Formula	Symmetry	System	Theory	Energy relative to the P-6m2 order with 13% unlike pairs [meV/atom]
MoNb2Ta2P5	P-6m2	P-6m2 ordered phase, 0% dissimilar pairs	PET-OMAD-S (machine-learned potential)	-1.218